DFT results

2H-elemental silver, substitutional germanium (Ge$_\text{Ag}$), 1 in every 36 substituted / PET-OMAD-S (machine-learned potential) / substitutional energy 0.29 eV
PbSn$_{4}$Te$_{5}$ (lead tin telluride) in I4/mmm, tetragonal, (110)-oriented surface, 6.4 Å thick film / HSE / E$_{vac}$ − E$_{CBM}$ 3.19 eV